Computed values

DFT (r2SCAN) predicts that Ba6In5Mg (space group Cmmm) has a net magnetic moment of 0.00 μB per atom. r²SCAN+U gives Fe7O18Ti5 (space group P1) a shear modulus of 70.9 GPa, a Young's modulus of 189 GPa, a Poisson ratio of 0.33, a density of 4.83 g/cm³, a hydrostatic bulk modulus of 187 GPa and a universal anisotropy index of 0.18. hybrid DFT (HSE06) gives Ba8Bi4Zr3O24 (space group I4/mmm) a calculated band gap with spin-orbit coupling of 3.24 eV. DFT (r2SCAN) predicts that SiY2Zn5 (space group Cmcm) has an elastic constant (C44) of 40.4 GPa, an elastic constant (C55) of 66.2 GPa and an elastic constant (C66) of 59.0 GPa.